{"formula": "RhRuO4", "sg": "I41md", "xc": "DFT-r2SCAN", "permittivity at 633 nm (ε1)": 1.0, "permittivity at 633 nm (ε2)": 8.1}
{"formula": "Ag2CdGeTe2Se2", "sg": "Fmm2, #42", "xc": "r²SCAN+rVV10", "permittivity at 633 nm (ε1)": 7.3, "permittivity at 633 nm (ε2)": 5.1}
{"formula": "antiperovskite Fe3PdN", "xc": "DFT-r2SCAN", "permittivity at 633 nm (ε1)": 4.1, "permittivity at 633 nm (ε2)": 16}
{"formula": "TaRuAu", "sg": "I4mm, #107", "xc": "DFT-r2SCAN", "permittivity at 633 nm (ε1)": 32, "permittivity at 633 nm (ε2)": 22}
{"formula": "Ni3AgSi6", "sg": "R-3m, #166", "xc": "DFT-r2SCAN", "permittivity at 633 nm (ε1)": 5.4, "permittivity at 633 nm (ε2)": 19}
{"formula": "SrMgPd", "sg": "Pnma", "xc": "DFT-r2SCAN", "permittivity at 633 nm (ε1)": -9.3, "permittivity at 633 nm (ε2)": 13}
{"formula": "SrRhSn2", "sg": "Cmcm, #63", "xc": "DFT-r2SCAN", "permittivity at 633 nm (ε1)": 0.32, "permittivity at 633 nm (ε2)": 9.9}
{"formula": "SrPtAgGa2", "sg": "P4/nmm, #129", "xc": "DFT-r2SCAN", "permittivity at 633 nm (ε1)": -11, "permittivity at 633 nm (ε2)": 14}
{"formula": "ScPd5Te", "sg": "P4/mmm", "xc": "DFT-r2SCAN", "permittivity at 633 nm (ε1)": -3.6, "permittivity at 633 nm (ε2)": 28}
{"formula": "K2Cu2Te5", "sg": "Cmcm, #63", "xc": "r²SCAN+rVV10", "permittivity at 633 nm (ε1)": 8.9, "permittivity at 633 nm (ε2)": 8.7}
{"formula": "Ti4NbNi5Sn5", "sg": "R3m, #160", "xc": "DFT-r2SCAN", "permittivity at 633 nm (ε1)": 20, "permittivity at 633 nm (ε2)": 29}
{"formula": "ScZrNiRu", "sg": "Pmmm, #47", "xc": "DFT-r2SCAN", "permittivity at 633 nm (ε1)": 3.1, "permittivity at 633 nm (ε2)": 17}